Calculated properties

When an interstitial Be in organosilicate glass (SiCOH) with CH2 making up a quarter of the inter-silicon bridges (q = 0, mean over supercells) is calculated with r2SCAN (remark: the glass is a bond-switching model; charge or spin leaves the guest in some cells), the Bader charge on the beryllium (Be) atom at the migration transition state is 1.73 e, the M_tot (migration transition state) is 0.0 μB, the nearest-neighbor distance of Be at the transition state of migration is 1.35 angstrom and the network deformation energy of the glass in the activated state of the diffusion hop is 6.61 eV.